Computed values

| formula | space group | system | functional | remark | surface energy [J/m²] | lab value |
|---|---|---|---|---|---|---|
| ordered ZnS0.5Se0.5 | R3m | (11-20) surface, 3.9 Å film | DFT (PBE) | - | 0.36 | - |
| YAgSe2 | P3m1 | (11-20) surface, 8.3 Å film | DFT-LDA | - | 0.62 | - |
| PSnSr | P4/nmm | (100) surface, 6.5 Å film | PET-OMAD-S (machine-learned potential) | - | 0.72 | - |
| O3-CoNaO2 | - | (11-20) surface, 5.9 Å film | PW91 | doubtful: it includes the strain energy of another functional's geometry | 1.53 | - |
| C2SiTa | R3m | (11-20) surface, 9.6 Å film | DFT (PBE) | doubtful: it includes the strain energy of another functional's geometry | 1.96 | - |
| CoPdSi2 | P21 | (100) surface, 9.3 Å film | DFT (PBE) | - | 0.84 | - |
| ordered TaAs0.5P0.5 | P-6m2 | (11-20) surface, 8.4 Å film | SevenNet-l3i5 (machine-learned potential) | - | 1.86 | - |
| Al6Ni | R-3m | (11-20) surface, 5.6 Å film | EAM (force field) | - | 1.16 | - |
| ordered Ba0.5Sr0.5F2 | P4/nmm | (100) surface, 6.3 Å film | r2SCAN meta-GGA | - | 0.57 | - |
| GePdPtSi | P21/m | (010) surface, 5.4 Å film | DFT (PBEsol) | doubtful: it includes the strain energy of another functional's geometry | 1.54 | - |
| orthorhombic Ag2O4S | Fddd | (010) surface, 8.5 Å film | r2SCAN meta-GGA | - | 0.38 | - |
| CdMg2O3 | Immm | (010) surface, 8.9 Å film | DFT (PBE) | doubtful: it includes the strain energy of another functional's geometry | 0.55 | - |
| MgGeN2 | R3m | (11-20) surface, 8.0 Å film | r2SCAN+D3(BJ) | doubtful: it includes the strain energy of another functional's geometry | 1.59 | - |
| cadmoselite (CdSe) | - | (10-10) surface, 11.1 Å film | DFT-LDA | - | 0.39 | - |
| ordered In0.5Al0.5N | Cm | (010) surface, 5.0 Å film | DFT (PBEsol) | - | 1.83 | - |
| B4OsRu | Pmm2 | (110) surface, 7.3 Å film | DFT (PBE) | doubtful: it includes the strain energy of another functional's geometry | 2.05 | - |
| CuNiZn2 | P4/mmm | (110) surface, 5.8 Å film | MACE-MPA-0 (machine-learned potential) | - | 1.28 | - |
| rutile HfO2 | P42/mnm | (100) surface, 4.9 Å film | PET-MAD-S 1.6 (machine-learned potential) | - | 1.47 | - |
| ordered Ga0.5Al0.5As | C2 | (100) surface, 20.3 Å film | DFT (PBE) | - | 0.64 | - |
| InBi | F-43m | (110) surface, 9.5 Å film | DFT (PBEsol) | - | 0.33 | - |
| Ag3Zn | P63/mmc | (0001) surface, 6.9 Å film | MACE-MPA-0 (machine-learned potential) | - | 0.71 | - |
| B20 NiSi | - | (001) surface, 11.2 Å film | DFT-LDA | - | 1.13 | - |
| ZrO2 | P42/nmc | (100) surface, 10.8 Å film | DFT (PBE) | doubtful: it includes the strain energy of another functional's geometry | 1.29 | ZrO2 (tetragonal, P42/nmc): mean surface energy = 0.9 J/m² (nanostructure, surface enthalpy, nanocrystalline samples, area from XRD crystallite size, oxide melt solution calorimetry) |
| AsISn2 | R-3m | (11-20) surface, 8.5 Å film | DFT (PBE) | doubtful: it includes the strain energy of another functional's geometry | 0.24 | - |